First-principles data

| formula | space group | system | method | average DOS within approximately ±0.2 eV of the Fermi level [states/eV per atom] |
|---|---|---|---|---|
| Y4AgZn | P4/mmm | (110) surface, 12.5 Å film | GGA-PBEsol | 1.348 |
| Ti₂RuAl₃ | P6₃/mmc | (10-10)-oriented surface, d_slab = 13.2 Å | vdW-DF3-opt2 | 1.091 |
| BaSrIrGa | R3m | (11-20)-oriented surface, d_slab = 8.7 Å | r2SCAN+SOC | 0.730 |
| Hf₂TaNbGe₂ | Immm | (100)-oriented surface, d_slab = 5.7 Å | r²SCAN | 1.011 |